In3Al2As3Sb2 (Imm2)
functional: DFT (r2SCAN)
atomic volume: 28.7 A^3/atom

Zr₂Nb₃MoN₆ (#38)
functional: DFT (r2SCAN)
atomic volume: 11.0 A^3/atom

Mg2Pd3Zn4 (C2/m)
functional: DFT (r2SCAN)
atomic volume: 14.8 A^3/atom

In2Ga3P3S3 (Pmm2)
functional: DFT (r2SCAN)
atomic volume: 23.2 A^3/atom

U4Sb4BiAs3 (I-42m)
functional: PET-OMat-S (machine-learned potential)
atomic volume: 25.3 A^3/atom

Mg₂SeTe (#156)
functional: DFT-PBEsol
atomic volume: 29.6 A^3/atom

TaWS₄ (#51)
functional: optPBE-vdW
atomic volume: 19.6 A^3/atom

Na₂Lu₂SO₃ (#5)
functional: DFT (r2SCAN)
remark: doubtful: the cell's symmetry or starting geometry may have kept it from a lower structure
atomic volume: 15.4 A^3/atom

WMo₃ (#225)
functional: DFT (r2SCAN)
atomic volume: 15.8 A^3/atom

Ra2Sn (Fm-3m)
functional: PET-MAD-S 1.6 (machine-learned potential)
atomic volume: 52.0 A^3/atom

FrLiZnPo2 (I-4m2)
functional: DFT (r2SCAN)
atomic volume: 34.8 A^3/atom

MgAlGaGeN₄ (#46)
functional: DFT (r2SCAN)
atomic volume: 11.4 A^3/atom

CdZnS₂ (#122)
functional: DFT-PBEsol
atomic volume: 21.8 A^3/atom

Pd₂Ni (#71)
functional: DFT (r2SCAN)
atomic volume: 13.7 A^3/atom

TiPtIn (P-62m)
functional: BEEF-vdW
atomic volume: 18.2 A^3/atom

TiNi₆Ga (#123)
functional: DFT-PBEsol
atomic volume: 11.1 A^3/atom